Simulation summary

With HSE06, we obtain for C₅₃O (R3m, No. 160) a volume of 5.6 Å^3/atom.
With r²SCAN, we obtain for TiMn₂Te₄ (Pnma, No. 62) a volume of 26.2 Å^3/atom.